Computed values

low-density a-InGaZnO<sub>4</sub> model with ρ = 5.53 g·cm⁻³, O atom (bonded to 1 In and 2 Ga; 3.06 Å from the defect) at an O vacancy holding one H (charge +1; as H on metal; the missing O was bonded to 2 In and 1 Zn; nearest metals In at 1.9 Å, In at 2.0 Å, In at 3.2 Å, Zn at 3.4 Å and In at 3.4 Å)
functional: DFT (r2SCAN)
remark: not checked against measurements; a learned potential made the glass; includes a lasting rearrangement of the glass; without the cell's charged background, about 0.2 eV higher per unit of positive charge; with the core hole its sign may differ
initial-state O 1s binding-energy shift (relative to its element's mean in the defect-free film): 0.32 eV
initial-state O 1s binding-energy shift (relative to the same atom without the defect): -0.18 eV